DFT results

* Σ27 (115)[1-10] symmetric tilt GB in fcc Cu containing H, interstitial segregant, 1.0 atoms/nm² of boundary: DFT-r2SCAN (remark: may depend on the cell's size) shortest H-Cu distance 1.82 Å, Bader charge of the H solute -0.29 e, expansion normal to the boundary, relative to the clean one 0.02 Å